{"formula": "L11 NiCu", "xc": "LDA", "heat of formation [eV per atom]": 0.00}
{"formula": "Ta2WN3", "sg": "R32", "xc": "LDA", "heat of formation [eV per atom]": -1.21}
{"formula": "AuCuMg2Si2", "sg": "No. 22", "xc": "MACE-MPA-0 (machine-learned potential)", "heat of formation [eV per atom]": -0.02}
{"formula": "ordered MoS0.75Se1.25", "sg": "No. 156", "xc": "LDA", "heat of formation [eV per atom]": -0.91}